formula; system; functional; remark; energy separation from the monolayer MoS2 VBM up to the (+1/0) transition level [eV]
near-interfacial H_i defect in the a-SiO2/single-layer MoS2 heterostructure; 0.4 Å into the monolayer MoS2 from interface 2, bonded to 1 O at charge +1, bonded to 1 S at charge -1; r²SCAN+rVV10; "one site in one model; its depth differs with its charge; the same calculation in HSE06 missed its lab check"; 1.30